DFT results

With PBEsol, we obtain for beta-V2N in P-31m (-0.5% uniaxial strain along [11-20]) a cell parameter a of 4.864 Å, a c-axis lattice parameter of 4.517 Å, a theoretical density of 6.258 g cm⁻³, an average nearest-neighbor distance of 1.974 Å, a shortest N–neighbor distance in the first coordination shell of 1.972 Å and a longest N bond length in the first coordination shell of 1.979 Å. Experiment gives unstrained V2N (P-31m) a density of 5.99 g/cm³. Experiment gives unstrained V2N (β, P-31m) a = 4.917, c = 4.568 Å.

Calculations on Ru4RhCo3 in Pmm2 (-2% biaxial strain in the (001) plane) with PBEsol yield a cell parameter a of 2.583 Å, a unit-cell edge length b of 4.032 Å, a c-axis lattice parameter of 9.164 Å, a theoretical density of 11.90 g cm⁻³, an average nearest-neighbor distance of 2.511 Å and a shortest Co–neighbor distance in the first coordination shell of 2.494 Å.

Calculations on GeHfSi3Zr in Cm with PET-OMat-S (machine-learned potential) yield a bulk modulus B0 of 117 GPa.

With PBE+D3(BJ), we obtain for CdCl2-type Cl2Ni (-4.5% biaxial strain in the (0001) plane) a net magnetization of 0.7 μB/atom.

Calculations on a sheet of W2MoTe6 with GLLB-SC yield a hole effective mass (harmonic mean over directions) of 0.490 m_0.

With PET-OMAD-S (machine-learned potential), we obtain for B2 TiZn an average volume per atom of 15 Å³/atom.

With PBE, we obtain for a two-dimensional crystal of S7SeTi4 (+1.5% uniaxial strain along a shortest lattice vector) (remark: doubtful: the gap is so narrow that the bands may be crossed or inverted) a calculated minimum direct band gap of 0.056 eV.

With revPBE, we obtain for Co3Rh in Cmmm (+0.8% biaxial strain in the (010) plane) a density of states N(E) averaged over approximately EF ± 0.2 eV of 1.289 states/eV per atom, a spin polarisation of the electronic states near the Fermi level of -61.13 % and a largest local magnetic moment (spin contribution) of 1.844 μB.